DFT results

* CsCu2Sc3Te6(20-1) surface (C2/m), half a layer of Cs termination above Te: r²SCAN+rVV10 surface energy γ 0.37 J m⁻²
* AlB2(10-10) surface (P6/mmm), half a layer of Al termination above B: r²SCAN surface energy γ 2.39 J m⁻²